Simulation summary

Q: What does PET-OMat-S (machine-learned potential) give for CrRh₄ [I4/m, no. 87] (remark: without LO-TO splitting)?
A: The highest-frequency Γ mode without LO–TO splitting is 218 cm^-1.